Compound; Case; Theory; Remark; Electrostatic potential jump from the vacuum below to the vacuum above [mV]; out-of-plane 2D polarization (positive upward) [pC/m]
5-layer stack of WS2 in AbA CaC AbA BaB AcA stacking; site letters run upward through the stack, cations lowercase and anions uppercase; HSE06-D3(BJ) on r2SCAN+rVV10 geometries; not checked against measurements; -49.6; -0.439